1. NH2 adsorbed on α-cristobalite SiO2(101) with 2.4 OSiMe3 and 2.4 OH per nm², coverage 0.61 per nm², intact: ωB97M-V//r2SCAN+rVV10 (remark: not checked against measurements; one of several forms of this termination; at best metastable, as a reacted form is lower in r2SCAN+rVV10) adsorption energy (negative if bound) -0.59 eV
2. non-crystalline In2O3, O atom (bonded to 4 In; 3.88 Å from the defect) (the lower in coupling of 2 such) at interstitial H (charge -1; as a hydroxyl; nearest metals In at 2.6 Å, In at 2.7 Å, In at 2.8 Å, In at 2.9 Å and In at 3.0 Å): r²SCAN (remark: such values missed their lab check; a learned potential made the glass; metals trap two of the electrons, and in HSE06 such forms are almost never as stable as charge +1; includes a lasting rearrangement of the glass) quadrupole coupling C_Q of ¹⁷O -3.19 MHz, field-gradient asymmetry η 0.26
3. a-InGaZnO4 at a low density of 5.24 g/cm³, Zn atom (bonded to 4 O; 3.60 Å from the defect) at an O vacancy holding one H (charge -1; as H on metal; the missing O was bonded to 2 Ga and 1 Zn; nearest metals Ga at 1.8 Å, Zn at 2.0 Å, Ga at 2.8 Å, Zn at 3.1 Å and Zn at 3.6 Å): HSE06 on r2SCAN geometries (remark: such values missed their lab check; a learned potential made the glass; it may ionize in a larger cell; metals trap two of the electrons, and in HSE06 such forms are almost never as stable as charge +1) quadrupole coupling C_Q of ⁶⁷Zn 20.2 MHz
4. the reaction AlH(dmap)* → Al(dmap)* + H* on Cu(111), dmap: 1-dimethylamino-2-propoxide: harmonic transition-state theory on RPBE//rev-vdW-DF2 log10 of the forward rate constant in s⁻¹ (200 °C) 12.9, log10 of the forward rate constant in s⁻¹ (300 °C) 13.0, log10 of the forward rate constant in s⁻¹ (400 °C) 13.1, log10 of the backward rate constant in s⁻¹ (300 °C, per site at unit coverages) 11.1
5. *CH4 → *CH3 + *H on t-MoSi2(112) (tetragonal phase, Si-terminated): harmonic transition-state theory on r2SCAN+rVV10//rev-vdW-DF2 (remark: the same calculation in rev-vdW-DF2 missed its lab check on barriers) log10 of the forward rate constant in s⁻¹ (200 °C) -3.4, log10 of the forward rate constant in s⁻¹ (300 °C) -1.0, log10 of the forward rate constant in s⁻¹ (400 °C) 0.6, log10 of the backward rate constant in s⁻¹ (300 °C, per site at unit coverages) -7.0, log10 of the reaction probability per collision from the gas (300 °C) -12.3
6. H-passivated Si0.5Ge0.5(100)-2×1 surface with one H atom per dimer atom, band of the bend of GeH bonded to three Si (2 modes per cell) at the reacting site after the step Si-H* + MoO2Cl2 → Si-MoO2Cl* + HCl, 1.2 nm² cell: r2SCAN+rVV10 (remark: not checked against measurements; this method's intensities are noisy on Si and Ge, and weak ones by twofold or more; one random arrangement of the alloy; the product may have lower forms) infrared intensity (per cell, field normal to the surface) 0.1 km/mol
7. PZT 50/50 in R3m, rhombohedral, point defect W_Ti, with the pure elements as reservoirs: r2SCAN with HSE06 band edges (remark: not checked against measurements) formation energy with Fermi level in mid gap 2.12 eV, most stable charge with Fermi level in mid gap 2 e
8. entrance-channel complex of the gas-phase Ru(CO)3 + CH3OH → RuH(CH3O)(CO)3 oxidative addition, singlet: ωB97X-D3(BJ) O-H distance (bond that the reaction breaks) 0.96 Å, O-H Mayer bond order (bond that the reaction breaks) 0.95, Ru-O distance (bond that the reaction forms) 2.19 Å, Ru-O Mayer bond order (bond that the reaction forms) 0.21, Ru-H distance (bond that the reaction forms) 2.71 Å, Ru-H Mayer bond order (bond that the reaction forms) 0.00